{"compound": "SrMnF4", "space_group": "I4_1/a", "method": "r2SCAN+U", "Mn 3d electron count per atom (filled states)": 5.1, "occupied Mn 3d band center relative to the valence band maximum [eV]": -1.27, "F 2p electron count per atom (filled states)": 5.8, "occupied F 2p band center relative to the valence band maximum [eV]": -3.36}
{"compound": "ZnRhF7", "space_group": "Imma", "method": "r2SCAN", "volume [Å^3/atom]": 15}
{"compound": "Ba2GeAs2", "space_group": "P21/c", "method": "r2SCAN+rVV10", "energy separation between the two highest valence bands [eV]": 0.12}
{"compound": "ZrAuB", "space_group": "Cmcm", "method": "r2SCAN", "unscreened Drude plasma energy [eV]": 4.17, "unscreened plasma energy (minimum over polarisation directions) [eV]": 2.37, "first (lowest) plasmon energy [eV]": 15.70, "opaque-surface solar absorptance α_sol [%]": 48, "visible light transmittance of a 10 nm film [%]": 28, "width of the photon-energy range with hyperbolic dispersion [eV]": 0.01}